Simulation summary

Calculations on Ba3BiP (P21/c) with HSE06 with spin-orbit coupling yield a share of Rashba's pattern in the conduction edge's spins in HSE06 of 0.00 %, a valley splitting of the valence edge in HSE06 of 0.000 meV and an excess of the least direct gap over the band gap with spin-orbit coupling in HSE06 of 0.16 eV.